With PBE0-D3(BJ)//ωB97X-D3(BJ), we obtain for the gas-phase ion-pair formation e⁻ + Ru(allyl)Br(CO)2 → Ru(allyl)(CO)2⁺ + Br⁻ + e⁻ (remark: not checked against measurements) a thermodynamic threshold (T = 0 K) of 6.65 eV.
Calculations on the reaction BuPO3H2 → O2P(OH)Bu* + H* (by O-H scission; BuPO3H2 = butylphosphonic acid) on Mo(110) (clean surface) (1.12 nm² surface unit cell, gas-phase pressure of 10 Pa) with transition-state theory on optB88-vdW//r2SCAN+rVV10 (remark: r2SCAN+rVV10 missed its lab check on sticking probabilities) yield an Arrhenius activation energy of the surface reaction starting from the adsorbed state at 250 °C of 0.03 eV, a log10[k(250 °C)/s⁻¹] for the adsorbed precursor state reacting of 12.6, a base-10 logarithm of the reverse rate coefficient in s⁻¹ at 250 °C of -3.8 and a log10 γ (γ = reaction probability per collision) at 250 °C of 0.0.
With r2SCAN+rVV10, we obtain for the reaction Si-C + H2O → Si-OH + H-C of one molecule with one Si-C bond in a-SiBCN containing 8 at.% H (Si$_{28}$B$_{24}$N$_{54}$C$_{8}$H$_{10}$ cell) (at one 1.82 Å bond picked for a low transition state, with the attacked Si bonded to 3 N and 1 C, and the leaving C to 1 B and 2 Si at angles of 106° and 133° to the bond, at the transition state) (remark: the glass is a bond-switching model; other bonds change too; the attacked bond doesn't fully break) a net Bader charge of the silicon atom under attack of 3.06 e, a Bader charge on the leaving C atom of -2.45 e, a q$_{Bader}$(O of the molecule) of -1.27 e and an atoms-in-molecules (AIM) net charge of the transferred hydrogen of 0.42 e.
Calculations on the band of the Hf-F stretch of F bonded to Hf (6 modes per cell) on fluorinated monoclinic HfO2(-111), with 18.3 F per nm² (1.3 nm² cell) with GGA-PBEsol (remark: such values missed their lab check in r2SCAN+rVV10) yield an intensity-weighted mean harmonic frequency of 649 1/cm.